Simulation summary

Formula & Space group & System & Method & Remark & Theoretical energy gap E_g of the pristine crystal (no fault) [eV] \\
\hline
ZnS & F-43m & antiphase boundary on (110), after sliding sideways from the ideal structure, under 2% compressive biaxial strain in the plane, repeated every 31 Å & r2SCAN meta-GGA & not checked against measurements & 2.719 \\